Simulation summary

thallium calcium iodide TlCaI3 in Cmcm by r2SCAN+rVV10 -> heat of formation -1.06 eV atom⁻¹